Simulation summary

rhombohedral ordered Ba₀.₅Sr₀.₅SeO₃ in R3̄, #148, neutral interstitial selenium (Seᵢ), 30-atom supercell, elemental reference states | r²SCAN | E_f 1.70 eV
BaZrO3 in I4/mcm, Si substituting for O (4-fold site), 1 in 24 | revM11 | calculated occupied-unoccupied gap 6.820 eV | net spin magnetic moment per cell 2 Bohr magnetons | highest spin moment of any atom 0.531 Bohr magnetons
monoclinic La₃Ni₇Cu₂ in C2/m, #12, silver dopant on a nickel site (AgNi) (6-fold site), 1-in-21 replacement | MACE-MPA-0 (machine-learned potential) | substitutional energy 0.68 eV
tetragonal FeSb₂O₆ (100) surface in P4₂/mnm, #136, 9.4 Å thick layer | PET-OMat-S (machine-learned potential) | surface energy 1.09 J m⁻²
rhombohedral Sc₃Rh₄Ga in R3̄m, #166, neutral gallium monovacancy (VGa), 32-atom simulation cell | HSE03 | mean density of states in a window of roughly ±0.4 eV centred on E_F 0.253 states/eV per atom
tetragonal MgSc₂Pd₃ (101) surface in P4/mmm, #123, 9.3 Å thick layer | r²SCAN | WF 3.43 eV
trigonal TiCo₂NiSi₅ in P3m1, #156 | HSE12s | mean density of states in a window of roughly ±0.4 eV centred on E_F 0.275 states/eV per atom
Y2In2SeS5 in Cm | HSE06+D3 | mean atomic volume 26.1 Å³/atom
RaB2SnO6 in R-3 | HSE | cell length a 5.068 Å | lattice parameter c 18.04 Å
Ti3Cu2Al4 in C2/m, (010) surface, 8.5 Å film | BEEF-vdW | calculated band gap 0.00 eV
rhombohedral MnFeBr₄ in R3̄m, #166, chlorine dopant on a bromine site (ClBr) (next to 3 Mn), 1-in-16 replacement | r²SCAN (remark: doubtful: the cells may be in different spin or electronic states, so their differences needn't come from the stated change) | mean density of states in a window of roughly ±0.4 eV centred on E_F 0.243 states/eV per atom
triclinic Zn₁₃Fe₂S₆Se₉ in P1, #1, far configuration | optB86b-vdW | net spin magnetic moment per cell 8 Bohr magnetons | highest spin moment of any atom 3.275 Bohr magnetons
Ba2SrTaO6 in C2/m | GGA-PBEsol | bulk modulus B 101 GPa
tetragonal Ti₂Pt₉Ge in P4/mmm, #123, neutral interstitial oxygen atom (Oᵢ), 24-atom simulation cell | DFT-LDA | mean density of states in a window of roughly ±0.4 eV centred on E_F 0.605 states/eV per atom
PaCl4 in I41/amd, (001) surface, 13.1 Å film | r²SCAN | magnetic moment 0.20 μB per atom
rhombohedral LaH₂Cl in R3̄m, #166, sheet, 1-layer | PBEsol+D3 (remark: doubtful: it includes the strain energy of another functional's geometry) | ΔE_f -1.37 eV per atom
cubic YScPd₂ in Fm3̄m, #225, neutral antisite yttrium on the scandium sublattice (YSc), 32-atom supercell, elemental reference states | PET-OMat-S (machine-learned potential) | E_f -0.03 eV
tetragonal RuCo₂Al₃ (110) surface in P4/mmm, #123, 4.1 Å thick layer | HSE12 | spin polarization near the Fermi level 43.73 %
tetragonal V₄CrMn₃ (110) surface in P4/mmm, #123, 4.0 Å thick layer | r²SCAN | mean density of states in a window of roughly ±0.2 eV centred on E_F 1.419 states/eV per atom
monoclinic Sr₆AgIn in C2/m, #12, neutral strontium monovacancy (VSr) (13-fold site), 32-atom supercell, elemental reference states | MACE-MPA-0 (machine-learned potential) | E_f 1.22 eV
monoclinic Y₈P₃S₄ in C2/m, #12, neutral yttrium monovacancy (VY) (next to 2 P and 3 S), 30-atom simulation cell | HSE12s | mean density of states in a window of roughly ±0.4 eV centred on E_F 0.300 states/eV per atom
trigonal ordered MoVS₀.₅Te₃.₅ in P3m1, #156, tantalum dopant on a vanadium site (Ta_V) (6-fold site), 1-in-6 replacement | r²SCAN+rVV10 | mean density of states in a window of roughly ±0.4 eV centred on E_F 0.345 states/eV per atom | spin polarization near the Fermi level 23.01 % | net spin magnetic moment per cell 6.142 Bohr magnetons | highest spin moment of any atom 1.524 Bohr magnetons
triclinic NiV₂F₁₂ in P1̄, #2, neutral vanadium monovacancy (v_V), 45-atom simulation cell | r²SCAN+rVV10 | mean outward relaxation of the nearest neighbours around the defect -0.097 Å | greatest distance moved by any host atom 0.787 Å
trigonal HfTa₃C₂As₂ in P3m1, #156 | TM | mean density of states in a window of roughly ±0.4 eV centred on E_F 0.266 states/eV per atom
SrCa3Cu4 in P3m1, (11-20) surface, 4.2 Å film | HISS | WF 2.96 eV
orthorhombic TiNb₂Ge₆ (001) surface in C222, #21, 13.5 Å thick layer | MACE-MPA-0 (machine-learned potential) | surface energy 1.57 J m⁻²
rhombohedral Co₂AgCu (112̄0) surface in R3̄m, #166, 3.9 Å thick layer | EAM (force field) | surface energy 1.64 J m⁻²
orthorhombic Pt₃AgCu₂Al₂ in Pmmm, #47, palladium dopant on a copper site (PdCu), 1-in-8 replacement | HSE | mean density of states in a window of roughly ±0.4 eV centred on E_F 0.188 states/eV per atom
Ti2CAs in R-3m, (11-20) surface, 9.5 Å film | r²SCAN | surface energy 1.91 J m⁻²
triclinic H₄MnPO₅F in P1̄, #2, neutral oxygen monovacancy (VO) (site 2 of 5), 24-atom supercell, elemental reference states | r²SCAN (remark: doubtful: it includes the strain energy of another functional's geometry) | E_f 4.63 eV
monoclinic Mo₂Sb₃ in C2/m, #12 | r²SCAN | cell length a 14.53 Å | b lattice parameter 3.414 Å | lattice parameter c 10.45 Å | density ρ 8.706 g/cm^3 | mean nearest-neighbour (NN) spacing 2.717 Å | conventional unit-cell parameter β 124.9 degrees
tetragonal Hf₄ZnGa in P4/mcc, #124 | HSE12 | mean density of states in a window of roughly ±0.4 eV centred on E_F 0.595 states/eV per atom